Calculated properties

LiSc [#12] | PBEsol | density 2.079 g/cm³ | mean distance to the nearest neighbour 2.859 Å | lattice constant a 10.57 Å | lattice constant b 3.200 Å | lattice constant c 5.217 Å | β of the conventional cell 110.1 °
HfSnSe$_{4}$ [#5] | PBEsol | density 5.623 g/cm³ | mean distance to the nearest neighbour 2.523 Å | mean distance from Hf to its 4 nearest neighbours 2.517 Å